cubic Cs2MoBr6 in Fm-3m
functional: GGA-PBEsol
calculated electronic band gap: 0.0 eV

monoclinic ScAgS2 in C2
functional: HSE
calculated electronic band gap: 1.9 eV

rhombohedral Ba2SrMn2O8 in R-3m
functional: HISS
calculated electronic band gap: 4.3 eV

tetragonal WSiO4 in I41md, in the unit cell of RuWO4
functional: GGA-PBEsol
calculated electronic band gap: 0.0 eV

rhombohedral CsKLiP in R3m
functional: r²SCAN
remark: doubtful: the gap is so narrow that the bands may be crossed or inverted
calculated electronic band gap: 0.1 eV

MgSe in P42/mnm
functional: HSE
calculated electronic band gap: 3.6 eV
expt.: MgSe (zinc blende, F-43m): band gap = 4.05 eV (300 K)

monoclinic Mg4TaNbN6 in C2
functional: GGA-PBEsol
calculated electronic band gap: 1.4 eV

tetragonal Y3ZnAl2 in P4/mmm, in the unit cell of Sc3ZnAl2
functional: HSE
calculated electronic band gap: 0.0 eV

rhombohedral MgCd4SeTe4 in R3m
functional: HSE
calculated electronic band gap: 1.4 eV

triclinic SrCu2SiS3Se in P1, under biaxial strain of +0.8% in the (001) plane
functional: M08-HX
calculated electronic band gap: 4.9 eV

tetragonal CaLa2GeN in P4/mmm, in the unit cell of CaLa2SnN
functional: HSE
calculated electronic band gap: 0.0 eV

Hg6SSeTe4 in P3m1, on the lattice of Cd6SSeTe4
functional: HSE
calculated electronic band gap: 0.0 eV

HfPbO4 in I41md
functional: GGA-PBEsol
calculated electronic band gap: 0.7 eV

tetragonal AgLa2Y in P4/mmm
functional: HSE
calculated electronic band gap: 0.0 eV

triclinic K4H4TeS3 in P1
functional: HSE
calculated electronic band gap: 2.1 eV

rhombohedral KBrF6 (potassium hexafluorobromate) in R-3, in the unit cell of KClF6
functional: DFT-LDA
calculated electronic band gap: 3.9 eV